Simulation summary

Calculations on the Cd2SnSiAs4(110) surface [I-4, No. 82] with r2SCAN+rVV10 yield a surface energy γ of 0.73 J m⁻².
Calculations on AgMgGaSe3 [Cm, No. 8] with r2SCAN+rVV10 with independent particles and HSE06's gap, at long wavelengths yield a long-wavelength birefringence in the independent-particle approximation of 0.031 and a zero-frequency IPA refractive index n(0) of 2.47.
With PBEsol, we obtain for ordered Hf0.5Zr0.5N [R-3m, No. 166] an electrical resistivity due to phonon scattering at room temperature along the least resistive direction of 12.06 uOhm cm, a ratio of the resistivity along the least conductive direction to that along the most conductive of 1.18, a resistivity due to phonon scattering at 77 K, calculated with Ziman's formula of 1.29 uOhm cm, a temperature coefficient of the phonon-limited resistivity at room temperature of 0.427 % per K, a τ_Drude(300 K) of 5.7 fs and a plasma frequency (PBEsol) of 8.23 eV.
With r2SCAN, we obtain for the CuPtO2(101) surface [Pmmm, No. 47] a work function of 5.32 eV.